Simulation summary

Q: What does PBE give for famatinite Cu3SbS4 (space group I-42m)?
A: The bulk modulus is 69 GPa.

Q: What does r2SCAN give for YPt5P (space group P4/mmm)?
A: The formation energy is -0.87 eV per atom.